Computed values

Task: estimate the optB88-vdW//rev-vdW-DF2 result for atomic Ir adsorbed on Ir(111) precovered with 3.9 N per nm² (1.03 nm² cell) (remark: the same calculation in rev-vdW-DF2 missed its lab check on clean surfaces).
Answer: formation energy with respect to Ir(s) 2.02 eV and shift in adsorption energy vs. the clean surface (positive if weaker) 0.29 eV

Task: estimate the optB88-vdW//rev-vdW-DF2 result for AlCpI adsorbed on Al/Cu-terminated θ-CuAl2(101) (remark: the same calculation in rev-vdW-DF2 missed its lab check; some starts fell apart, so it may be short-lived).
Answer: E_f (vs. Al(s), CH4(g), HI(g), H2(g)) 3.49 eV

Q: What does r2SCAN give for nitrogen on the oxygen site near the interface of a-HfO2 on a-InGa3Zn2O8 (1.1 Å into the amorphous HfO2 from interface 1, at a site bonded to 3 Hf, Fermi level at the VBM of amorphous InGa3Zn2O8, against N2 molecules and O2 molecules) (remark: one site in one model; not checked against measurements)?
A: The formation energy for a defect charge of 0 is 5.30 eV and the formation energy for a defect charge of -1 is 6.58 eV.

Task: estimate the r2SCAN+rVV10//rev-vdW-DF2 result for SiH3SiH2 adsorbed on Si-terminated Mo3Si(110) precovered with 5.9 I per nm² (1.35 nm² cell) (remark: the same calculation in rev-vdW-DF2 missed its lab check on clean surfaces).
Answer: ΔEf [SiH4(g)/H2(g) reference] 0.01 eV

Task: estimate the rev-vdW-DF2 result for Rh(CH2CHCHCH2)Cp adsorbed on Rh(111) precovered with 1.9 (Cp) per nm² (surface cell area 1.57 nm²) (remark: this method missed its lab check on clean surfaces).
Answer: formation energy (against Rh(CH2CHCHCH2)Cp(g)) -1.65 eV and shift in adsorption energy vs. the clean surface (positive if weaker) 1.18 eV

Q: What does r2SCAN+rVV10//rev-vdW-DF2 give for SiH3SiHSiH3 adsorbed on Si-terminated MnP-type RhSi(011) (axes b < a < c) precovered with 4.4 CH2CHCH2 per nm² (surface cell area 1.58 nm²) (remark: the same calculation in rev-vdW-DF2 missed its lab check on clean surfaces; the layer rearranges into a higher form than its reference, and a lower one may exist; a pose with a barely broken bond is lower; an adsorbed state may be short-lived)?
A: The ΔEf [SiH4(g)/H2(g) reference] is -0.52 eV.

Task: estimate the HSE06 result for N on O's site near the interface of Al2O3 on Al0.25Ga0.75N(0001) (4.7 Å into the amorphous Al2O3 from interface 1, the Ga face, (0001), of Al0.25Ga0.75N against Al2O3, at a site bonded to 3 Al, Fermi level at the VBM of Al0.25Ga0.75N, against N2 molecules and O2 molecules) (remark: one site in one model; includes a wider rearrangement of the stack; not checked against measurements).
Answer: formation energy for a defect charge of +3 3.58 eV, formation energy for a defect charge of +2 3.06 eV and formation energy for a defect charge of +1 4.50 eV

Q: What does rev-vdW-DF2 give for Al(N(CH3)2)2Cp adsorbed on NiAl(100) with Al termination (remark: this method missed its lab check; an adsorbate's ring lies on the surface, and has nearly left its metal)?
A: The formation energy relative to gas-phase Al(N(CH3)2)2Cp is -4.31 eV and the E_f (vs. Al(s), CH4(g), NH3(g), H2(g)) is 4.92 eV.